Simulation summary

[rMGGAC] YSH (P-6m2), +0.8% biaxial strain in the (11-20) plane: theoretical band gap = 2.43 eV
[DFT-HSE06] Y4AsN3 (Pm-3m): theoretical band gap = 0.23 eV
[DFT-HSE06] TaAuAl (No. 194): density of states within about 0.2 eV of the Fermi level = 0.332 states/eV per atom, shear modulus (Hill average) = 82.53 GPa, Young's modulus (Hill average) = 215.2 GPa, elastic constant C11 = 300.4 GPa, elastic constant C12 = 147.7 GPa, elastic constant C13 = 114.6 GPa
[DFT-r2SCAN] MgCdSSe (No. 160), -2.25% biaxial strain in the (0001) plane: volume = 25.0 Å³/atom